Calculations on the reactant complex of the gas-phase ligand exchange RhH2Cl + SiH4 → RhH3 + SiH3Cl (singlet) with PBE0-D3(BJ)//ωB97X-D3(BJ) (remark: not checked against measurements) yield a ΔH_298 with respect to the isolated reactants of -144.7 kJ mol⁻¹.
With r2SCAN-D4//ωB97X-D3(BJ), we obtain for an intermediate of the gas-phase ligand exchange CoCp2 + Al(CH3)3 → Co(CH3)Cp + Al(CH3)2Cp (doublet, with both the old and the new bonds) (remark: not checked against measurements) a ΔH_298 with respect to the isolated reactants of 13.5 kJ mol⁻¹.
With ωB97M-V//ωB97X-D3(BJ), we obtain for the reactant complex of the gas-phase abstraction Ta((CH3)3CN)(N(CH3)2)3 + CH3 → Ta((CH3)3CN)(CH3NCH2)(N(CH3)2)2 + CH4 (doublet) (remark: not checked against measurements) a ΔH_298 with respect to the isolated reactants of -4.7 kJ mol⁻¹.
With r2SCAN-D4//ωB97X-D3(BJ), we obtain for the reactant complex of the gas-phase insertion ReCl5 + SiCl2 → Re(SiCl3)Cl4 (triplet) (remark: not checked against measurements; strong spin-orbit coupling is left out) a ΔH_298 with respect to the isolated reactants of -57.9 kJ mol⁻¹.